Calculated properties

Nb₄O₅ in P4₂/nmc, La_Nb, 1/16 substitution / rev-vdW-DF2 / density of states within about 0.4 eV of the Fermi level: 0.327 states/eV per atom
Sr₃Cu₂O₇ in I4/mmm / rev-vdW-DF2 / density of states within about 0.4 eV of the Fermi level: 0.532 states/eV per atom
MnAl in P4/mmm, Bi substituting for Mn, 6.25% Bi / EV93 / density of states within about 0.4 eV of the Fermi level: 0.552 states/eV per atom / spin polarisation near the Fermi level: -34.10 % / net spin moment of the cell: 35.54 μB / largest spin moment on one atom: 2.629 μB
TiPt2Ga in Pmmn, neutral Ga-on-Ti antisite, 32-atom cell / hybrid DFT (HSE06) / density of states within about 0.4 eV of the Fermi level: 0.387 states/eV per atom
L10 titanium aluminide / DFT (r2SCAN) / density of states within about 0.4 eV of the Fermi level: 0.824 states/eV per atom
Ti in P6/mmm, Al substituting for Ti (14-fold site), 1 in 36 / r²SCAN+D3(BJ)-ATM / density of states within about 0.4 eV of the Fermi level: 0.969 states/eV per atom
Hf₃ZrSb₂As₂ in P3m1, neutral Asᵢ, 32 atoms per supercell / DFT (r2SCAN) / density of states within about 0.4 eV of the Fermi level: 0.369 states/eV per atom
HfGaS in P4/nmm, neutral V_Hf, 24 atoms per supercell / LDA+SOC / density of states within about 0.4 eV of the Fermi level: 0.483 states/eV per atom
RhPd₃Te₆ in R3, Cl_Te (site 2 of 2), 1/18 substitution / DFT (PBEsol) / density of states within about 0.4 eV of the Fermi level: 0.521 states/eV per atom
Ta₂Rh₂GaAl in Amm2 / HISS / density of states within about 0.4 eV of the Fermi level: 0.357 states/eV per atom
Pd₃Se₈ in R3̄, Cu_Pd, 1/9 substitution / DFT (r2SCAN) / density of states within about 0.4 eV of the Fermi level: 0.532 states/eV per atom
Y₂Co₂Ga in C2/c / MS-B86bl / density of states within about 0.4 eV of the Fermi level: 0.727 states/eV per atom / spin polarisation near the Fermi level: -8.56 % / largest spin moment on one atom: 0.593 μB
CaGe2 in P-3m1, neutral Ge vacancy (site 3 of 4), 36-atom cell / DFT (PBEsol) / density of states within about 0.4 eV of the Fermi level: 0.237 states/eV per atom
TiTaC₂ in P4mm, Pb_Ta (site 1 of 3), 1/12 substitution / TM / density of states within about 0.4 eV of the Fermi level: 0.290 states/eV per atom
cupric oxide (CuO) in P4₂/mmc, P_O, x_P = 12.5% / DFT-LDA / density of states within about 0.4 eV of the Fermi level: 0.453 states/eV per atom
Ba₂Pd₄AuSb₃ in P4̄m2, neutral V_Pd (site 2 of 3), 30 atoms per supercell / hybrid DFT (HSE06) / density of states within about 0.4 eV of the Fermi level: 0.412 states/eV per atom
Y₃InO in P6₃/mmc, neutral V_O, 30 atoms per supercell / hybrid DFT (HSE06) / density of states within about 0.4 eV of the Fermi level: 0.782 states/eV per atom
NiCu2 in P-3m1, neutral Cu-on-Ni antisite, 27-atom cell / DFT (r2SCAN) / density of states within about 0.4 eV of the Fermi level: 0.585 states/eV per atom / spin polarisation near the Fermi level: -31.32 % / largest spin moment on one atom: 0.398 μB
V₁₀Si₆C in P3̄1m, W_V (site 3 of 3), 1/20 substitution / optB88-vdW / density of states within about 0.4 eV of the Fermi level: 0.715 states/eV per atom
CrSb₃S₈ in R3̄m, neutral Fᵢ, 24 atoms per supercell / rVV10 / density of states within about 0.4 eV of the Fermi level: 0.293 states/eV per atom / spin polarisation near the Fermi level: -8.75 % / net spin moment of the cell: 2.309 μB / largest spin moment on one atom: 1.953 μB
Pd₈AuSn₆ in R3̄, neutral V_Sn, 30 atoms per supercell / DFT (r2SCAN) / density of states within about 0.4 eV of the Fermi level: 0.401 states/eV per atom
La₃Pd₂Ni₇ in C2/m, Au_Pd, 1/6 substitution / DFT (r2SCAN) / density of states within about 0.4 eV of the Fermi level: 0.723 states/eV per atom
NbSiSb in P4/nmm, Ga substituting for Sb, 1 in 8 / DFT (r2SCAN) / density of states within about 0.4 eV of the Fermi level: 0.241 states/eV per atom
AuAgCu₂ in Pmmm, neutral Ag_Cu, 32 atoms per supercell / DFT (PBEsol) / density of states within about 0.4 eV of the Fermi level: 0.271 states/eV per atom
VTa4NbC6 in P3m1, Mn substituting for V, 1 in 4 / hybrid DFT (HSE06) / density of states within about 0.4 eV of the Fermi level: 0.272 states/eV per atom / spin polarisation near the Fermi level: 2.27 % / net spin moment of the cell: 6.512 μB / largest spin moment on one atom: 3.546 μB
La8Ge5As in I-4, neutral La vacancy (site 1 of 2), 28-atom cell / DFT (PBEsol) / density of states within about 0.4 eV of the Fermi level: 0.651 states/eV per atom
Ti₅Zn₂Al in I4/mmm, Ti-site vanadium (next to 4 Al and 8 Ti), 1/20 substitution / hybrid DFT (HSE06) / density of states within about 0.4 eV of the Fermi level: 0.702 states/eV per atom
SrCaRh₂Ge₂ in P4mm, Cd_Ca, 1/4 substitution / r²SCAN+D3(BJ)-ATM+SOC / density of states within about 0.4 eV of the Fermi level: 0.494 states/eV per atom
RhCo₄Ga₅ in P4/mmm, neutral V_Ga (site 3 of 3), 40 atoms per supercell / DFT (r2SCAN) (remark: doubtful) / density of states within about 0.4 eV of the Fermi level: 0.435 states/eV per atom / spin polarisation near the Fermi level: 14.58 % / net spin moment of the cell: 2.594 μB / largest spin moment on one atom: 0.753 μB
Ru₃Sn₂S₂ in R3̄m, neutral Hᵢ, 28 atoms per supercell / DFT (PBEsol) / density of states within about 0.4 eV of the Fermi level: 0.787 states/eV per atom
ZrWN2 in P-6m2, H substituting for N (next to 2 W and 3 Zr), 1 in 16 / DFT (r2SCAN) / density of states within about 0.4 eV of the Fermi level: 0.337 states/eV per atom
ScCuGa₂ in P4/mmm, W_Sc, 1/8 substitution / DFT (r2SCAN) / density of states within about 0.4 eV of the Fermi level: 0.417 states/eV per atom